Computed values

With DFT-PBEsol, we obtain for Ge2O (space group P-3m1) (remark: doubtful: it relaxed to a cell whose proportions differ from the given one's by over 8%; without LO-TO splitting) a top zone-centre optical mode of 229 cm⁻¹.

Calculations on BaRuAsO6 (space group P312) with MACE-MPA-0 (machine-learned potential) (remark: not the ground state; without LO-TO splitting) yield a top zone-centre optical mode of 646 cm⁻¹.

With DFT (r2SCAN), we obtain for tetragonal Au2Cu2Sn (space group I4mm, no. 107) (remark: without LO-TO splitting) a top zone-centre optical mode of 156 cm⁻¹.

Calculations on monoclinic AsFCl2 (space group Cm, no. 8) (at 4.5 GPa) with HSE06+D3(BJ) (remark: without LO-TO splitting) yield a top zone-centre optical mode of 566 cm⁻¹.

With DFT (r2SCAN), we obtain for cubic Ta3Ni (space group Pm-3n, no. 223) (remark: without LO-TO splitting) a top zone-centre optical mode of 274 cm⁻¹.

Calculations on tetragonal HfNiSi (space group I4/mmm, no. 139) with MACE-MPA-0 (machine-learned potential) (remark: without LO-TO splitting) yield a top zone-centre optical mode of 331 cm⁻¹.

With DFT (r2SCAN), we obtain for orthorhombic MgLuAlO4 (space group Imma, no. 74) (uniaxially strained by +2% along [010], zero transverse strain) (remark: without LO-TO splitting) a top zone-centre optical mode of 665 cm⁻¹.

Calculations on tetragonal ZrTaMo2Ge2 (space group P4mm, no. 99) with PET-OMat-S (machine-learned potential) (remark: without LO-TO splitting) yield a top zone-centre optical mode of 259 cm⁻¹.

With DFT-PBEsol, we obtain for L21 MnCo2Ge (uniaxially strained by +1.6% along [111], zero transverse strain) (remark: without LO-TO splitting) a top zone-centre optical mode of 273 cm⁻¹.

Calculations on diamond (C) (under uniaxial strain of -1.2% in the [111] direction) with DFT (LDA) (remark: without LO-TO splitting) yield a top zone-centre optical mode of 1357 cm⁻¹. When unstrained C (diamond, Fd-3m) is measured, the highest zone-centre phonon is 1332 cm⁻¹ (single crystal, T2g, Raman).

Calculations on tetragonal ordered PtCo2Al0.5Ga2.5 (space group I4/mmm, no. 139) with SevenNet-l3i5 (machine-learned potential) (remark: without LO-TO splitting) yield a top zone-centre optical mode of 313 cm⁻¹.

Calculations on orthorhombic HfPd5 (space group Cmmm, no. 65) with DFT (r2SCAN) (remark: without LO-TO splitting) yield a top zone-centre optical mode of 201 cm⁻¹.

Calculations on tetragonal SrPdAuAg (space group I-4m2, no. 119) with PET-MAD-S 1.6 (machine-learned potential) (remark: without LO-TO splitting) yield a top zone-centre optical mode of 160 cm⁻¹.

With hybrid DFT (HSE06), we obtain for cubic Ti4PdPt3Ge4 (space group P-43m, no. 215) (remark: without LO-TO splitting) a top zone-centre optical mode of 298 cm⁻¹.

With HISS, we obtain for orthorhombic CdSnO3 (space group Cmcm, no. 63) (using the SrSnO3 cell parameters) (remark: without LO-TO splitting) a top zone-centre optical mode of 644 cm⁻¹.

Calculations on tetragonal CdIn2S4 (space group I-42m, no. 121) with DFT (r2SCAN) (remark: without LO-TO splitting) yield a top zone-centre optical mode of 326 cm⁻¹. In the lab, CdIn2S4 (spinel, Fd-3m) shows a highest zone-centre phonon of 366 cm⁻¹ (300 K, A1g, Raman).